Relaxed structures from a DFT study of interstitial Ge at the 90° Shockley partial in Si (Fd-3m)

They can include metastable forms and reference structures, such as a clean host or a free molecule. Learned potentials proposed many of the starting structures, and made any amorphous part.

The defect in the dipole's cell (GeSi576, charge +1, net moment 1 μB), relaxed in r2SCAN:
577
Lattice="18.8602 -18.9094 0.0129 21.0645 18.9094 -0.0214 0 0 15.3992" pbc="T T T"
Si 19.65 -16.152 0.019
Si 21.837 -15.355 0.019
Si 15.095 -12.97 0.008
Si 21.738 -13.001 0.012
Si 17.313 -12.189 0.012
Si 23.92 -12.18 0.009
Si 10.557 -9.85 0.01
Si 17.268 -9.825 0.009
Si 23.88 -9.845 0.004
Si 19.491 -9.049 0.008
Si 19.51 -6.689 0.008
Si 28.291 -6.028 -0.001
Si 8.256 -5.887 0.008
Si 15.068 -5.888 0.003
Si 21.736 -5.907 0.004
Si 28.292 -3.714 -0.003
Si 34.775 -3.58 -0.003
Si 15.159 -3.524 0.004
Si 21.829 -3.547 0.004
Si 30.463 -2.913 0.014
Si 3.68 -2.763 0.021
Si 17.431 -2.75 0.005
Si 17.731 -0.401 0.015
Si 1.101 0.397 0.038
Si 19.972 0.4 0.004
Si 27.105 2.642 0.001
Si 20.262 2.749 0.009
Si 7.344 2.786 0.001
Si 34.055 2.768 -0.009
Si 13.744 2.897 0.016
Si 29.423 3.395 0.021
Si 22.518 3.538 0.012
Si 15.951 3.614 0.007
Si 36.266 3.576 -0.008
Si 29.403 5.805 0.01
Si 22.623 5.897 0.006
Si 16.013 5.95 0.005
Si 18.224 6.718 0.002
Si 24.872 6.662 0.011
Si 31.637 6.665 -0.006
Si 24.897 9.033 0.004
Si 18.244 9.064 0.001
Si 13.845 9.821 -0.003
Si 27.132 9.815 0.013
Si 20.453 9.852 -0.002
Si 13.821 12.152 -0.001
Si 20.418 12.208 -0.005
Si 27.103 12.194 0
Si 15.999 12.979 -0.009
Si 22.629 12.992 -0.005
Si 22.536 15.35 -0.005
Si 18.088 16.15 -0.012
Si 3.361 -0.403 0.085
Si 7.631 0.424 0.072
Si 13.34 0.616 0.264
Si 11.131 0.617 1.257
Si 11.713 -3.424 1.805
Si 31.28 0.422 1.848
Si 10.579 2.869 1.76
Si 16.34 -16.132 1.942
Si 18.54 -15.342 1.945
Si 18.429 -12.987 1.939
Si 25.027 -12.964 1.921
Si 13.964 -12.185 1.938
Si 20.633 -12.207 1.936
Si 20.584 -9.855 1.932
Si 13.923 -9.813 1.928
Si 27.182 -9.825 1.902
Si 22.788 -9.071 1.932
Si 29.401 -9.1 1.921
Si 9.434 -9.043 1.939
Si 16.155 -9.032 1.938
Si 29.385 -6.779 1.924
Si 16.171 -6.664 1.94
Si 22.792 -6.73 1.932
Si 9.432 -6.639 1.928
Si 25 -5.979 1.92
Si 31.581 -6.004 1.938
Si 18.414 -5.895 1.936
Si 11.683 -5.823 1.868
Si 31.549 -3.676 1.929
Si 25.027 -3.647 1.921
Si 4.833 -3.541 1.948
Si 18.509 -3.535 1.941
Si 27.229 -2.963 1.931
Si 20.759 -2.751 1.932
Si 33.685 -2.789 1.924
Si 14.048 -2.699 1.907
Si 21.037 -0.401 1.921
Si 33.461 -0.429 1.898
Si 23.314 0.38 1.875
Si 37.725 0.417 1.92
Si 23.633 2.727 1.92
Si 30.672 2.706 1.946
Si 4.083 2.757 1.935
Si 16.965 2.76 1.934
Si 25.94 3.459 1.912
Si 6.233 3.604 1.905
Si 19.192 3.551 1.932
Si 32.893 3.554 1.926
Si 12.713 3.732 1.919
Si 26.006 5.841 1.919
Si 19.297 5.906 1.926
Si 32.805 5.916 1.921
Si 12.736 6.039 1.925
Si 28.272 6.595 1.943
Si 21.523 6.696 1.926
Si 8.345 6.762 1.86
Si 14.946 6.753 1.928
Si 28.277 9.007 1.931
Si 14.945 9.084 1.931
Si 21.555 9.056 1.923
Si 23.782 9.838 1.923
Si 17.146 9.86 1.921
Si 17.106 12.205 1.916
Si 23.755 12.204 1.922
Si 19.301 12.998 1.917
Si 25.978 13.001 1.924
Si 19.203 15.35 1.911
Si 21.394 16.144 1.915
Si 21.092 18.505 1.926
Si 7.055 -2.71 1.956
Si 27.627 -0.677 2.021
Si 14.521 -0.371 2.007
Si 4.489 0.411 2.005
Si 16.736 0.406 1.959
Si 6.798 -0.343 2.109
Si 29.749 -0.7 3.086
Si 11.231 -0.343 3.462
Si 9.473 3.683 3.696
Si 26.082 -9.086 3.837
Si 12.779 -9.025 3.846
Si 26.068 -6.761 3.849
Si 12.787 -6.627 3.825
Si 34.793 -3.576 3.843
Si 30.401 -2.892 3.808
Si 10.653 -2.649 3.753
Si 24.26 -0.425 3.84
Si 26.491 0.314 3.819
Si 34.464 0.427 3.819
Si 13.687 2.784 3.824
Si 34.059 2.771 3.849
Si 22.525 3.535 3.839
Si 15.992 5.913 3.849
Si 22.632 5.899 3.843
Si 9.454 6.007 3.762
Si 31.625 6.641 3.849
Si 18.207 6.696 3.847
Si 24.883 6.668 3.835
Si 11.646 6.773 3.847
Si 18.233 9.047 3.841
Si 24.914 9.046 3.839
Si 11.638 9.093 3.85
Si 20.443 9.84 3.845
Si 27.154 9.845 3.843
Si 20.409 12.197 3.84
Si 27.147 12.241 3.841
Si 16.005 12.985 3.841
Si 22.618 12.982 3.842
Si 22.517 15.339 3.839
Si 18.104 16.153 3.839
Si 19.658 -16.146 3.872
Si 21.843 -15.346 3.872
Si 15.098 -12.976 3.864
Si 21.738 -12.996 3.863
Si 17.316 -12.194 3.867
Si 23.93 -12.203 3.857
Si 10.548 -9.866 3.863
Si 23.883 -9.862 3.855
Si 17.27 -9.834 3.861
Si 19.491 -9.056 3.86
Si 19.509 -6.698 3.859
Si 28.286 -6.069 3.861
Si 15.048 -5.866 3.863
Si 21.73 -5.913 3.858
Si 8.319 -5.808 3.861
Si 28.266 -3.765 3.852
Si 21.818 -3.558 3.86
Si 15.116 -3.49 3.869
Si 8.307 -3.393 3.853
Si 3.654 -2.77 3.863
Si 24.041 -2.78 3.854
Si 17.407 -2.74 3.866
Si 3.341 -0.409 3.871
Si 17.704 -0.39 3.919
Si 36.698 -0.393 3.857
Si 1.11 0.404 3.853
Si 13.427 0.427 3.9
Si 19.971 0.399 3.869
Si 27.019 2.637 3.855
Si 20.27 2.749 3.852
Si 7.301 2.89 3.856
Si 29.399 3.297 3.892
Si 15.901 3.56 3.853
Si 36.272 3.573 3.853
Si 29.394 5.746 3.874
Si 13.844 9.852 3.856
Si 13.817 12.187 3.863
Si 7.709 0.6 4.124
Si 9.91 0.607 5.126
Si 29.563 -0.25 5.271
Si 10.451 2.85 5.627
Si 11.702 -3.434 5.739
Si 33.478 -0.432 5.737
Si 8.361 6.746 5.712
Si 16.338 -16.14 5.804
Si 18.539 -15.346 5.803
Si 18.431 -12.989 5.795
Si 25.028 -12.948 5.795
Si 13.951 -12.202 5.787
Si 20.636 -12.204 5.791
Si 20.588 -9.85 5.787
Si 13.913 -9.826 5.771
Si 27.195 -9.831 5.757
Si 22.795 -9.064 5.78
Si 29.402 -9.069 5.787
Si 9.428 -9.049 5.786
Si 16.148 -9.046 5.783
Si 16.169 -6.679 5.779
Si 22.8 -6.719 5.784
Si 29.391 -6.747 5.797
Si 9.429 -6.648 5.784
Si 25.011 -5.955 5.778
Si 18.41 -5.907 5.782
Si 31.565 -5.914 5.78
Si 11.675 -5.831 5.762
Si 4.816 -3.559 5.778
Si 25.057 -3.619 5.787
Si 31.526 -3.556 5.79
Si 18.507 -3.548 5.781
Si 27.279 -2.928 5.791
Si 20.751 -2.756 5.783
Si 33.701 -2.787 5.764
Si 7.024 -2.713 5.769
Si 14.008 -2.693 5.818
Si 27.367 -0.589 5.788
Si 21.019 -0.404 5.79
Si 4.325 0.404 5.824
Si 16.578 0.413 5.846
Si 23.246 0.401 5.774
Si 37.779 0.416 5.769
Si 23.598 2.744 5.772
Si 4.088 2.769 5.784
Si 16.953 2.754 5.78
Si 19.188 3.543 5.774
Si 25.886 3.5 5.756
Si 32.889 3.519 5.791
Si 6.244 3.626 5.801
Si 12.664 3.584 5.751
Si 12.708 5.929 5.755
Si 19.295 5.903 5.771
Si 25.982 5.87 5.765
Si 32.788 5.893 5.778
Si 28.246 6.623 5.767
Si 14.915 6.709 5.77
Si 21.525 6.686 5.768
Si 21.554 9.047 5.767
Si 28.266 9.021 5.764
Si 14.931 9.052 5.771
Si 17.139 9.831 5.763
Si 23.782 9.825 5.765
Si 17.111 12.176 5.754
Si 23.749 12.191 5.763
Si 19.304 12.986 5.766
Si 25.97 12.985 5.763
Si 19.213 15.342 5.761
Si 21.405 16.142 5.769
Si 21.156 18.511 5.777
Si 6.531 -0.377 5.882
Si 14.258 -0.332 5.946
Si 30.644 2.684 5.893
Si 31.381 0.434 6.4
Si 9.814 -0.374 7.31
Si 10.402 -2.682 7.596
Si 9.47 3.673 7.585
Si 9.446 5.995 7.637
Si 19.665 -16.148 7.726
Si 21.848 -15.347 7.723
Si 15.079 -12.993 7.717
Si 21.749 -12.99 7.715
Si 17.301 -12.2 7.718
Si 23.932 -12.163 7.712
Si 10.545 -9.865 7.714
Si 17.259 -9.836 7.713
Si 23.899 -9.822 7.707
Si 12.781 -9.051 7.697
Si 19.483 -9.055 7.711
Si 26.106 -9.042 7.682
Si 12.806 -6.666 7.674
Si 19.501 -6.696 7.712
Si 26.12 -6.702 7.699
Si 8.254 -5.886 7.706
Si 15.06 -5.894 7.705
Si 21.726 -5.91 7.709
Si 28.335 -5.938 7.718
Si 21.814 -3.554 7.713
Si 28.386 -3.591 7.742
Si 34.802 -3.629 7.675
Si 8.18 -3.513 7.697
Si 15.154 -3.528 7.705
Si 3.68 -2.766 7.72
Si 17.424 -2.753 7.707
Si 24.04 -2.765 7.709
Si 17.722 -0.403 7.716
Si 24.268 -0.409 7.705
Si 36.742 -0.409 7.685
Si 19.957 0.402 7.705
Si 26.503 0.379 7.708
Si 34.523 0.361 7.665
Si 26.974 2.707 7.689
Si 34.032 2.704 7.724
Si 7.346 2.786 7.7
Si 20.257 2.751 7.704
Si 13.749 2.894 7.713
Si 29.304 3.432 7.73
Si 22.51 3.541 7.702
Si 15.956 3.613 7.702
Si 36.242 3.554 7.71
Si 29.353 5.828 7.704
Si 22.62 5.899 7.699
Si 16.016 5.95 7.696
Si 31.605 6.641 7.699
Si 11.651 6.736 7.675
Si 18.228 6.717 7.697
Si 24.869 6.662 7.697
Si 24.894 9.032 7.695
Si 11.645 9.057 7.679
Si 18.245 9.065 7.694
Si 20.457 9.846 7.694
Si 27.13 9.812 7.694
Si 13.839 9.852 7.686
Si 13.807 12.195 7.69
Si 20.42 12.201 7.692
Si 27.102 12.191 7.69
Si 16.013 12.947 7.674
Si 22.631 12.985 7.693
Si 22.536 15.344 7.694
Si 18.103 16.135 7.682
Si 30.595 -2.815 7.813
Si 3.376 -0.404 7.793
Si 1.125 0.4 7.754
Si 7.631 0.424 7.773
Si 13.349 0.614 7.962
Si 31.195 -0.617 8.482
Si 11.136 0.615 8.953
Si 11.712 -3.422 9.505
Si 33.383 -0.613 9.46
Si 10.583 2.866 9.457
Si 16.344 -16.145 9.644
Si 18.542 -15.343 9.645
Si 18.432 -12.987 9.638
Si 25.03 -12.965 9.621
Si 13.901 -12.253 9.637
Si 20.637 -12.199 9.635
Si 13.89 -9.86 9.628
Si 20.595 -9.844 9.631
Si 27.185 -9.828 9.601
Si 16.129 -9.061 9.638
Si 29.403 -9.109 9.614
Si 9.428 -9.038 9.637
Si 22.802 -9.048 9.631
Si 29.395 -6.792 9.619
Si 16.155 -6.685 9.64
Si 22.818 -6.699 9.63
Si 9.43 -6.635 9.626
Si 18.399 -5.908 9.638
Si 25.031 -5.92 9.62
Si 11.68 -5.82 9.567
Si 25.105 -3.57 9.625
Si 4.832 -3.547 9.648
Si 18.494 -3.544 9.643
Si 33.757 -2.912 9.632
Si 20.74 -2.754 9.637
Si 27.318 -2.802 9.649
Si 14.047 -2.697 9.609
Si 20.982 -0.398 9.649
Si 27.518 -0.444 9.605
Si 23.227 0.402 9.636
Si 37.733 0.405 9.629
Si 23.598 2.745 9.632
Si 4.089 2.755 9.636
Si 16.97 2.762 9.634
Si 32.737 3.382 9.628
Si 25.89 3.505 9.64
Si 6.237 3.603 9.605
Si 19.199 3.552 9.637
Si 12.717 3.728 9.617
Si 32.724 5.801 9.619
Si 19.299 5.908 9.628
Si 25.981 5.875 9.63
Si 12.74 6.034 9.621
Si 28.243 6.64 9.642
Si 21.528 6.692 9.63
Si 8.346 6.76 9.558
Si 14.949 6.753 9.617
Si 28.263 9.033 9.626
Si 14.947 9.084 9.613
Si 21.556 9.053 9.624
Si 23.785 9.83 9.625
Si 17.15 9.854 9.62
Si 17.11 12.196 9.617
Si 23.755 12.198 9.622
Si 19.305 12.987 9.616
Si 25.979 12.993 9.621
Si 19.204 15.337 9.613
Si 21.394 16.137 9.615
Si 21.099 18.498 9.632
Si 31.589 -6.031 9.674
Si 31.584 -3.715 9.712
Si 7.054 -2.712 9.656
Si 14.527 -0.37 9.711
Si 4.494 0.409 9.713
Si 16.743 0.408 9.668
Si 30.37 2.663 9.7
Si 6.801 -0.345 9.812
Si 29.699 0.378 9.899
Si 11.232 -0.341 11.161
Si 34.321 0.347 11.441
Si 9.474 3.676 11.393
Si 26.083 -9.082 11.531
Si 12.776 -9.024 11.543
Si 26.076 -6.756 11.54
Si 12.786 -6.626 11.522
Si 28.29 -6.061 11.534
Si 28.309 -3.756 11.539
Si 24.048 -2.763 11.546
Si 10.653 -2.647 11.453
Si 36.611 -0.414 11.508
Si 26.508 0.357 11.542
Si 34.011 2.713 11.523
Si 13.688 2.785 11.525
Si 36.231 3.542 11.531
Si 15.993 5.916 11.544
Si 9.454 5.999 11.458
Si 31.612 6.646 11.546
Si 11.646 6.762 11.542
Si 11.639 9.078 11.542
Si 18.232 9.05 11.547
Si 20.444 9.838 11.548
Si 20.408 12.195 11.545
Si 27.145 12.243 11.545
Si 22.618 12.978 11.544
Si 22.515 15.335 11.542
Si 18.106 16.143 11.542
Si 19.661 -16.149 11.569
Si 21.844 -15.346 11.569
Si 15.076 -13.003 11.554
Si 21.74 -12.997 11.56
Si 17.298 -12.209 11.559
Si 23.93 -12.202 11.554
Si 10.548 -9.862 11.556
Si 23.885 -9.86 11.551
Si 17.263 -9.845 11.556
Si 19.486 -9.06 11.555
Si 19.509 -6.701 11.554
Si 15.046 -5.866 11.563
Si 21.731 -5.908 11.553
Si 8.318 -5.805 11.561
Si 21.825 -3.553 11.552
Si 34.812 -3.616 11.587
Si 15.114 -3.489 11.57
Si 8.306 -3.392 11.553
Si 30.446 -2.891 11.611
Si 3.653 -2.776 11.564
Si 17.403 -2.738 11.57
Si 3.337 -0.414 11.576
Si 17.703 -0.387 11.639
Si 24.282 -0.409 11.554
Si 1.104 0.399 11.561
Si 13.427 0.428 11.601
Si 19.969 0.402 11.61
Si 26.985 2.691 11.582
Si 20.271 2.752 11.567
Si 7.302 2.886 11.556
Si 22.527 3.539 11.57
Si 29.309 3.463 11.631
Si 15.903 3.562 11.551
Si 29.355 5.847 11.59
Si 22.631 5.902 11.558
Si 18.208 6.698 11.551
Si 24.881 6.673 11.563
Si 24.912 9.05 11.553
Si 13.854 9.81 11.554
Si 27.151 9.85 11.553
Si 13.837 12.131 11.569
Si 16.015 12.954 11.558
Si 7.711 0.597 11.826
Si 29.86 -0.638 11.996
Si 9.912 0.606 12.827
Si 27.749 -0.644 13.254
Si 10.451 2.85 13.327
Si 27.187 -9.845 13.449
Si 11.702 -3.431 13.438
Si 27.277 -2.923 13.447
Si 33.418 -0.431 13.444
Si 37.702 0.402 13.441
Si 8.357 6.734 13.407
Si 16.324 -16.145 13.481
Si 18.528 -15.353 13.489
Si 18.424 -12.994 13.486
Si 25.024 -12.955 13.492
Si 13.957 -12.189 13.476
Si 20.63 -12.209 13.485
Si 20.585 -9.854 13.482
Si 13.92 -9.817 13.465
Si 22.791 -9.067 13.474
Si 29.395 -9.09 13.475
Si 9.431 -9.043 13.484
Si 16.154 -9.039 13.478
Si 29.382 -6.775 13.474
Si 16.175 -6.674 13.475
Si 22.801 -6.721 13.476
Si 9.43 -6.644 13.482
Si 25.01 -5.955 13.464
Si 31.581 -6.012 13.489
Si 18.417 -5.901 13.479
Si 11.676 -5.827 13.46
Si 31.537 -3.69 13.499
Si 4.817 -3.56 13.48
Si 25.064 -3.618 13.466
Si 18.516 -3.543 13.479
Si 20.763 -2.751 13.48
Si 33.668 -2.793 13.477
Si 7.024 -2.714 13.47
Si 14.007 -2.691 13.518
Si 21.073 -0.404 13.513
Si 4.324 0.401 13.523
Si 23.33 0.388 13.521
Si 31.235 0.429 13.455
Si 23.623 2.738 13.499
Si 30.653 2.726 13.485
Si 4.085 2.765 13.482
Si 16.95 2.759 13.484
Si 19.186 3.546 13.483
Si 25.912 3.489 13.517
Si 32.882 3.543 13.462
Si 6.241 3.621 13.498
Si 12.662 3.585 13.452
Si 12.706 5.929 13.457
Si 19.293 5.905 13.477
Si 25.992 5.866 13.495
Si 32.801 5.909 13.463
Si 14.918 6.696 13.473
Si 21.523 6.69 13.479
Si 28.245 6.652 13.509
Si 14.938 9.034 13.477
Si 21.553 9.05 13.474
Si 28.264 9.04 13.486
Si 17.139 9.831 13.476
Si 23.781 9.828 13.475
Si 17.111 12.177 13.479
Si 23.748 12.193 13.469
Si 19.301 12.991 13.47
Si 25.97 12.985 13.469
Si 19.21 15.348 13.471
Si 21.401 16.143 13.471
Si 21.107 18.507 13.464
Si 6.531 -0.379 13.583
Si 14.253 -0.329 13.65
Si 16.571 0.417 13.554
Si 9.814 -0.375 15.01
Si 10.402 -2.683 15.296
Si 26.911 0.263 15.338
Si 9.468 3.673 15.285
Si 9.443 5.995 15.337
Si 26.085 -9.078 15.375
Si 12.793 -9.038 15.393
Si 26.079 -6.751 15.388
Si 12.812 -6.657 15.371
Si 8.181 -3.514 15.397
Si 24.061 -2.765 15.392
Ge 30.298 -0.539 15.35
Si 24.505 -0.432 15.391
Si 36.685 -0.395 15.387
Si 34.46 0.417 15.36
Si 11.646 6.739 15.377
Si 11.639 9.061 15.38
